{"formula": "gas-phase dissociation PHEt → PH + C2H5", "xc": "PBE0-D3(BJ)//ωB97X-D3(BJ)", "remark": "not checked against measurements", "0 K bond dissociation energy [eV]": 2.73}